First-principles data

Within DFT-HSE06, LaScCo4Ni2C2 (I4/mmm) is found to have a formation energy per atom of 0.10 eV per atom.

Na4Br3Cl (Pm-3m) was studied in SOGGA, where its formation energy per atom equals -1.66 eV per atom.

Within MACE-MPA-0 (machine-learned potential), LuAlTa2O8 (Cmmm) is found to have a formation energy per atom of -3.21 eV per atom.

TiSn3S7Se (R3m) was studied in DFT-r2SCAN, where its formation energy per atom equals -0.70 eV per atom.

Mg2Y2AgAu3 (I4mm) was studied in TM, where its formation energy per atom equals -0.52 eV per atom.

As5AlN3P3 (P3m1) was studied in DFT-PBEsol, where its formation energy per atom equals 0.37 eV per atom.

Rb2SiH6 (Fm-3m) was studied in OFR2, where its formation energy per atom equals -0.24 eV per atom.

Mo4Ni3 (P6/mmm) was studied in PET-OMat-S (machine-learned potential), where its formation energy per atom equals 0.01 eV per atom.

Within SevenNet-l3i5 (machine-learned potential), ZrNbAs2 (P63mc) is found to have a formation energy per atom of -0.85 eV per atom.

Nb2WVC4 (Cm) was studied in r2SCAN+SOC, where its formation energy per atom equals -0.20 eV per atom.

MgAu2Al (P4/mmm) was studied in DFT-HSE06 (remark: doubtful: it includes the strain energy of another functional's geometry), where its formation energy per atom equals -0.48 eV per atom.

ZnAl3 (I4/mmm) was studied in SevenNet-0 (machine-learned potential), where its formation energy per atom equals 0.02 eV per atom.